DFT results

Compound; Space group; Case; Method; Remark; Result
Sn2Ge3; I41; neutral Ge vacancy (next to 2 Ge and 2 Sn), 30-atom cell, Sn-rich; DFT (PBEsol); -; formation energy 1.4 eV
Al3Ir; P6_3/mmc, hexagonal; In_{Al} (3-fold site), doped with 1.85% indium; r2SCAN meta-GGA; doubtful: the cells may differ in a second way, such as a distortion that only some of them made, so their differences needn't come from the stated change; mean distance from the doped site to its 3 nearest neighbours 2.684 Å